First-principles data

With ωB97M-V/SMD//B3LYP-D4, we obtain for the second intermediate in the aqueous cleavage of the Ge-Ge bond of GeHF2-GeH3 (a cluster model of germanium) by F⁻ (3 further explicit waters, etchant at 1 mol/L, associative path; at this point: adduct) a Ge–Ge(leaving group) Wiberg bond index of 0.86, an IAO charge on the central Ge atom of 1.21 e, an intrinsic atomic orbital (IAO) charge of the departing germanium of 0.15 e and a WBI(Ge–O, new bond) of 0.29.
Calculations on a W-on-Si substitution in 4H-carborundum (4H polytype, charge -1, spin 3/2, on the hexagonal site of Si, about C3v symmetry, nucleus: C with 3 Si at 1.85 to 1.86 Å and 1 W at 2.03 Å, 2.03 Å from the atom with the most spin, mean of 3 alike) with HSE yield an isotropic ¹³C hyperfine coupling constant of -10.7 MHz, a dipolar ¹³C hyperfine coupling constant T (A∥ = a_iso + 2T) of 0.68 MHz, a net spin within the atom's Voronoi cell of 0.072 electrons, a l = 0 projected spin population in the atom's PAW sphere of -0.005 electrons and a net p-electron spin within the atom's projector augmented-wave sphere of -0.016 electrons.
With ωB97M-V/SMD//B3LYP-D4 with no outer waters, we obtain for the monoanion [Zr(C2H3O2)(OH)4(H2O)]⁻ in water solution (distorted octahedral, singlet, ligand bound by 1 carboxyl O; ligand, in any protonation state: acetate) an IAO charge on Zr of 1.68 e, an intrinsic atomic orbital charge on the acetate ligand of -0.63 e, a mean IAO partial charge on the OH ligands of -0.52 e, a net charge on the water ligand from IAO population analysis of 0.05 e and a maximum hydrogen IAO charge of 0.417 e.
With HSE06 on r2SCAN geometries, we obtain for a Zn atom (neighbours O at 1.94, 1.94, 2.02 and 2.13 Å; H at 1.73 Å; nearest metal Zn at 2.66 Å; 1.73 Å from the defect) at interstitial H (charge 0; as H on metal; nearest metals Zn at 1.7 Å, In at 2.7 Å, In at 2.7 Å, In at 2.8 Å and In at 3.0 Å) in amorphous In-Ga-Zn oxide (In:Ga:Zn = 4:1:1) (remark: a learned potential made the glass; this form is never the stable one in HSE06) a site-projected s spin magnetisation (PAW sphere) of -0.017 electrons, an α minus β p-electron population in the atom's PAW sphere of 0.002 electrons and a spin-up minus spin-down d occupation in the atom's PAW sphere of 0.067 electrons.
Calculations on the Zn_Pt defect 1.0 Å beneath the Si-terminated (011) surface of PtSi (lattice parameters b < a < c, Zn moves off the lattice site on relaxation) with rev-vdW-DF2 yield a Zn height above the topmost atoms of the clean surface of -0.05 Å, a distance of Zn from the ideal lattice position of 1.08 Å, a nearest Zn–Si separation of 2.52 Å, a nearest Zn–Pt separation of 2.69 Å, a partial charge on Zn from Bader analysis of 0.36 e and a largest shift in a host atom's position of 0.40 Å.
Calculations on Heusler ScCu2In (No. 225) with r²SCAN yield a lattice parameter a of 6.363 Å. Experimentally, ScCu2In (Fm-3m) has a = 6.362 Å (MnCu2Al type).
Calculations on *CH3C(CH)O + *O → *CH3C(C)O + *OH on Mo(110) with harmonic transition-state theory on optB88-vdW//rev-vdW-DF2 (remark: the same calculation in rev-vdW-DF2 missed its lab check on barriers) yield a common logarithm of the rate constant of the forward reaction in s⁻¹ per site, at 200 °C and unit coverages of 0.0, a common logarithm of the rate constant of the forward reaction in s⁻¹ per site, at 300 °C and unit coverages of 2.3, a common logarithm of the rate constant of the forward reaction in s⁻¹ per site, at 400 °C and unit coverages of 3.9 and a base-10 logarithm of the per-site reverse rate constant in s⁻¹ at 300 °C and unit coverages of 9.3.
Calculations on tetragonal (P42/nmc) Hf0.75Zr0.25O2 with uncompensated O vacancies on 3.12% of the O sites (cell and ions relaxed to zero stress, single Hf24Zr8O62 SQS cell) with GGA-PBEsol (remark: not checked against measurements) yield an average ion-clamped dielectric constant ε∞ of 5.75.
With HSE06 on r2SCAN geometries, we obtain for a Zn atom (bonded to 4 O; 2.55 Å from the defect) at interstitial H (charge +1; as a hydroxyl; nearest metals Zn at 2.5 Å, Zn at 2.5 Å, Zn at 2.5 Å, Zn at 2.6 Å and Zn at 2.7 Å) in amorphous In-Zn-O with In:Zn = 1:5 (remark: such values missed their lab check; a learned potential made the glass) a ⁶⁷Zn quadrupole coupling constant (C_Q) of 28.1 MHz.
With GGA-PBEsol, we obtain for γ-TiCu (P4/nmm) (r2SCAN structure) a mean Fermi velocity vF of 4.14 ×10⁵ m/s.
Calculations on the AB-type thermal ALD process for Ir on Ir(111) (A = Ir(butadiene)Cp, B = O2) (doses: 10 Pa for 2 s then 100 Pa for 10 s, with 5 s purges) with a mean-field microkinetic model on r2SCAN+rVV10//rev-vdW-DF2 (worse than guessing on published processes) (remark: this model missed its lab check; the model has no sink for the precursor's carbon, so any that stays limits growth; self-limited growth) yield a net Ir atom uptake per ALD cycle at 400 °C of 2.0 atoms/nm².
With RPBE on rev-vdW-DF2 geometries, we obtain for Ru adatom on a free-standing 1H-NbS2 monolayer with a V_S2 column vacancy (top and bottom S of the same column missing) (remark: the same calculation in r2SCAN+rVV10 missed its lab check) an Eb at the lowest-energy site, relative to the free atom (positive = bound) of 5.80 eV, a saddle-point energy for passing through, measured from the free-atom limit of -3.69 eV, an energy relative to an adatom on the pristine sheet at its deepest site of -1.51 eV and an energy at the top of the pass-through path measured from the adatom state on the pristine monolayer of 0.60 eV.
Calculations on Al(N(CH3)2)3F → Al(N(CH3)2)3 + F (all species adsorbed, RuAl(100), Al termination) with optB88-vdW//rev-vdW-DF2 (remark: this method puts whole depositions too far uphill) yield an energy change of the surface reaction, each species adsorbed on its own of 0.23 eV.
Calculations on an isolated pair of neutral Ti and V atoms (lowest electronic state found, spin-unrestricted) with scalar-relativistic r2SCAN yield a S² expectation value at an internuclear distance of 1.8 Å of 3.88.
Calculations on rutile-phase TiO2 with 1 substitutional Sn on the Ti sublattice per 8-formula-unit supercell ((101)-oriented film, in-plane lattice parameters fixed to those of MoO2, space group P1) with r2SCAN+rVV10 (remark: not checked against measurements; for one orientation of the dopants) yield a calculated bandgap energy of 2.49 eV.
Calculations on a Pd-on-Hf substitution in m-hafnium(IV) oxide with r2SCAN with HSE06 band edges (remark: less sure for a partly filled d or f shell; an unsure finite-size correction; the host's gap may be too narrow) yield a transition level (3−/4−) above Ev of 4.95 eV and a transition level (3−/4−) below Ec of 0.74 eV.
With r2SCAN with HSE06 band edges, we obtain for an As-on-Nb substitution in ferroelectric lithium metaniobate (remark: such peaks were too low in GaN) a PL peak position for radiative hole capture by the -2 charge state of 2.39 eV.
Calculations on the reaction chain-C6* → CCCC* + C2* on Al-terminated γ-TiAl(110) (chain-C6: a chain of bare carbon atoms) with rev-vdW-DF2 yield a C–C distance at the transition state (breaking bond) of 2.05 Å, an absolute value of the transition-state imaginary frequency, frozen slab of 308 cm-1, a net adsorbate charge at the transition state from Bader analysis of -6.16 e and a ZPE(TS) − ZPE(reactant state) of -0.05 eV.
With rev-vdW-DF2//PBE0-D3(BJ), we obtain for the gas-phase reaction AlH(CH3)I → AlI + CH4 (remark: not checked against measurements) a ΔH_rxn at 298 K of 46.7 kJ mol⁻¹.
Calculations on an O atom (bonded to 2 In and 1 Ga at 1.80 to 2.19 Å) in amorphous In-Ga-Zn oxide (In:Ga:Zn = 5:1:3) (defect-free, quenched sample 1) with r2SCAN with semicore states (remark: such values missed their lab check; a learned potential made the glass) yield an oxygen-17 quadrupolar coupling C_Q of 4.04 MHz.
Calculations on AlN with dual cation substitution by Mg (12.5%) and Sn (12.5%) in the layered-hexagonal (h-BN-type) phase, layers held planar (cell and ions relaxed to zero stress, single Al36Mg6Sn6N48 SQS cell) with GGA-PBEsol (remark: not checked against measurements) yield an energy difference from the wurtzite phase, E − E_wurtzite of 187.3 meV per formula unit.
With GGA-PBEsol, we obtain for gadolinium-doped zinc blende Al0.83Sc0.17N, 8.33 at.% on the cation sublattice (cell and ions relaxed to zero stress, single Al36Sc8Gd4N48 SQS cell) (remark: not checked against measurements) an energy difference from the wurtzite phase, E − E_wurtzite of 80.0 meV per formula unit.
With r2SCAN+rVV10//rev-vdW-DF2, we obtain for the reaction NH2* + O* → NH* + OH* on N/Ti-terminated TiN(100) (remark: not checked against measurements) an energy change of the surface reaction, each species adsorbed on its own of 0.66 eV.
With r2SCAN on PBEsol geometries, we obtain for non-crystalline ScAl (amorphized by a melt-quench cycle) (remark: not fully relaxed; a learned potential made the glass) an approximate fraction of the projected DOS at the Fermi energy on Sc atoms of 91 % and an approximate fraction of the projected DOS at the Fermi energy on Al atoms of 9 %.
With r2SCAN with spin–orbit coupling, we obtain for CaNi2Ge2 (I4/mmm) (r2SCAN structure) a (ρ₀λ)_a, constant mean free path of 9.08 ×10⁻¹⁶ Ω m², a product of bulk resistivity and electron mean free path for current along c, with constant mean free path of 11.8 ×10⁻¹⁶ Ω m² and a ratio λ/⟨σ⟩ of mean free path to direction-averaged conductivity (constant λ) of 9.84 ×10⁻¹⁶ Ω m².
Calculations on gaseous Zr(NEt2)⁻ (triplet, anion of: (diethylamido)zirconium) with ωB97X-D3(BJ) yield a r(Zr-N) of 2.081 Å.
With r2SCAN on HSE06 geometries, we obtain for a Ga-site vacancy adjacent to an O-on-N substitution in gallium mononitride (GaN) (charge -1, spin 1/2, about C1 symmetry, nucleus: Ga with 4 N at 1.92 to 1.95 Å, 1.93 Å from the atom with the most spin) a ⁶⁹Ga quadrupole coupling constant of -10.0 MHz and a net spin within the atom's Voronoi cell of -0.004 electrons.
Calculations on layered hexagonal (held flat) GaN with B on 4.17% of the cation sites (clamped to the wurtzite phase's (0001) plane at -1% biaxial strain, one quasi-random Ga46B2N48 cell) with GGA-PBEsol (remark: not checked against measurements) yield a lattice parameter a of 3.124 Å and a unit-cell parameter c of 5.291 Å.
Calculations on an unsupported (100) slab of rutile TiO2 (space group P42/mnm) containing 6 cation layers ((2×2) surface cell, 2 extra O in peroxide form per face per 54 Å²) with r2SCAN+rVV10 (remark: not checked against measurements) yield an out-of-plane distance between metal-ion layers 1 and 2, numbered from each free surface and averaged over the two of 2.276 Å, an out-of-plane distance between metal-ion layers 2 and 3, numbered from each free surface and averaged over the two of 2.326 Å and an out-of-plane distance between metal-ion layers 3 and 4, numbered from each free surface and averaged over the two of 2.273 Å.
With ωB97M-V//ωB97X-D3(BJ), we obtain for gaseous HfOCl (name: chlorooxohafnium) an energy of the relaxed cation relative to the cation at the neutral geometry of -0.13 eV and an E(anion, optimized) − E(anion, neutral geometry) of -0.06 eV.
With PBEsol on HSE06 geometries, we obtain for Ge on In's site next to N on O's site in bixbyite In2O3 (Ia-3) (charge +1, spin 1/2, on the In site with 6 O at a mean 2.18 Å, about C1 symmetry, nucleus: Ge with 5 O at 1.93 to 1.99 Å and 1 N at 1.96 Å, part of the defect, 1.96 Å from the atom with the most spin) (remark: this charge is never the stable one) a CQ(⁷³Ge) of 29.5 MHz and a net spin within the atom's Voronoi cell of -0.007 electrons.
With PBEsol with a finer k-mesh on r2SCAN+rVV10 geometries, we obtain for a w-Al0.67Sc0.33N(0001) capacitor (Ta(110) electrodes, shorted, V = 0) (8 cation planes thick, ordered alloy with zigzag chains of the rarer cation, bcc Ta strained to fit the film, single domain) (remark: the same calculation in r2SCAN+rVV10 missed its lab check; the electrode is strained by up to 5.2%; an interface reacted; includes any change in the interface's bonding) a ΔΦB for electrons (P away from electrode − P toward electrode) of -0.07 eV.